First-principles data

Formula & Case & Theory & Remark & Mean optical permittivity \\
\hline
polar orthorhombic Hf$_{0.5}$Zr$_{0.5}$O$_2$ whose cation sites are 6.25% Al and 3.12% Ge, with 1.56% of the O sites vacant to compensate & stress-free, one quasi-random Zr15Hf14Al2GeO63 cell & r2SCAN & not checked against measurements & 4.74 \\